Computed values

- N on O's site with added H near the interface of amorphous SiO2 on amorphous InGaZnO4 (model 2), 3.5 Å into the amorphous InGaZnO4 from interface 2: TASK (remark: one site in one model; a metastable level in HSE06; the glass itself may hold the carrier; the passivant doesn't stay bonded at the defect; includes a wider rearrangement of the stack; an unsure charge correction; its depth differs with its charge; the same calculation in HSE06 missed its lab check) Et − Ev (+6/+5), a-InGaZnO4 0.41 eV, Et − Ev (+4/+3), a-InGaZnO4 0.69 eV